Within r2SCAN with spin–orbit coupling, AgZn2AlS4 (space group I-42m) is found to have an energy separation of the spin-split valence bands of 0.00 meV and a spin-splitting energy ΔE (CB) of 0.00 meV.
Within r2SCAN with spin–orbit coupling, YBiCl6 (space group C2) is found to have an energy separation of the spin-split valence bands of 15 meV and a spin-splitting energy ΔE (CB) of 120 meV.
Within r2SCAN with spin–orbit coupling, tin(IV) selenite (space group R3) is found to have an energy separation of the spin-split valence bands of 3 meV and a spin-splitting energy ΔE (CB) of 61 meV.
NaB12CP (space group Ima2) was studied in r2SCAN with spin–orbit coupling, where its energy separation of the spin-split valence bands equals 0.00 meV and its spin-splitting energy ΔE (CB) equals 0.00 meV.
Within r2SCAN with spin–orbit coupling, Ca2CdO3 (space group Immm) is found to have an energy separation of the spin-split valence bands of 0.00 meV, a linear-in-k valence-band spin-splitting parameter of 0.00 eV Å, a spin-splitting energy ΔE (CB) of 0.00 meV and a conduction-band spin-splitting coefficient α of 0.00 eV Å.
Within r2SCAN with spin–orbit coupling, rubidium dihydrogen phosphite (space group P2_1/c) is found to have an energy separation of the spin-split valence bands of 0.00 meV, a linear-in-k valence-band spin-splitting parameter of 0.00 eV Å, a spin-splitting energy ΔE (CB) of 0.00 meV and a conduction-band spin-splitting coefficient α of 0.00 eV Å.
Within r2SCAN with spin–orbit coupling, Zn(BF4)2 (space group C2/c) is found to have an energy separation of the spin-split valence bands of 0.00 meV, a linear-in-k valence-band spin-splitting parameter of 0.00 eV Å, a spin-splitting energy ΔE (CB) of 0.00 meV and a conduction-band spin-splitting coefficient α of 0.00 eV Å.
K2Pt(H2O2)(CN)4 (space group C2/c) was studied in r2SCAN with spin–orbit coupling, where its energy separation of the spin-split valence bands equals 0.00 meV, its linear-in-k valence-band spin-splitting parameter equals 0.00 eV Å, its spin-splitting energy ΔE (CB) equals 0.00 meV and its conduction-band spin-splitting coefficient α equals 0.00 eV Å.
magnesium hafnate (space group R3c) was studied in r2SCAN with spin–orbit coupling, where its energy separation of the spin-split valence bands equals 4 meV and its spin-splitting energy ΔE (CB) equals 48 meV.
C8H14N4O4S2Zn (space group C2/c) was studied in r2SCAN with spin–orbit coupling, where its energy separation of the spin-split valence bands equals 0.00 meV, its linear-in-k valence-band spin-splitting parameter equals 0.00 eV Å, its spin-splitting energy ΔE (CB) equals 0.00 meV and its conduction-band spin-splitting coefficient α equals 0.00 eV Å.
Within r2SCAN with spin–orbit coupling, KYP2Se6 (space group P2_12_12_1) is found to have an energy separation of the spin-split valence bands of 20 meV, a spin-splitting energy ΔE (CB) of 0.00 meV and a conduction-band spin-splitting coefficient α of 0.05 eV Å.
Within r2SCAN with spin–orbit coupling, Ba(BrO3)2·H2O (space group C2/c) is found to have an energy separation of the spin-split valence bands of 0.00 meV, a linear-in-k valence-band spin-splitting parameter of 0.00 eV Å, a spin-splitting energy ΔE (CB) of 0.00 meV and a conduction-band spin-splitting coefficient α of 0.00 eV Å.